Calculated properties

Crystal; Case; Theory; Remark; Result
unsupported (100) nanosheet comprising 7 cationic layers of m-ZrO₂ (P21/c); unpassivated; LDA on r²SCAN+rVV10 geometries; not checked against measurements; "surface formation energy (mean of both faces) 2.09 J m⁻²; relative energy ΔE referenced to monoclinic P21/c bulk 515.9 meV per cation; vacuum-level difference ΔE_vac between the two sides (absolute value) 0.25 eV"
free-standing (100) slab of tetragonal (P42/nmc) HfO₂ with 8 cation layers; orientation given for a 3.6 × 3.6 × 5.2 Å bulk cell, top and bottom each with 1 × (O exchanged for 2 F) per 37 Å²; r²SCAN+rVV10; "not checked against measurements; it may have no barrier to the lower form; only metastable"; "surface formation energy (mean of both faces, relative to the crystal and free HF and H2O at 0 K) 0.62 J m⁻²; relative energy (references: monoclinic P21/c bulk, free HF and free H₂O, 0 K) 305.9 meV per cation; E − E_min (E_min: lowest energy found for this film) 57 meV per cation; vacuum-level difference ΔE_vac between the two sides (absolute value) 0.63 eV"